formula; case; theory; remark; energy of the substitutional F above the most stable state of F there [eV]; energy of the pair of substitutional F and a vacancy on Ir sites above the most stable state of F there [eV]; energy of the interstitial F above the most stable state of F there [eV]
F diffusion along the coherent interface of Ir(111) with Ru(0001); 1:1 coincidence cell, rotation angle 0°, Ru strained by 0.5% and 0.5%; DFT-r2SCAN; "this method missed its lab check; an idealized interface"; 0.00; 0.60; 1.91
diffusion of F along the Σ9 (114)[11̄0] symmetric tilt grain boundary of fcc Ir; -; DFT-r2SCAN; this method missed its lab check; 0.00; 0.52; 0.69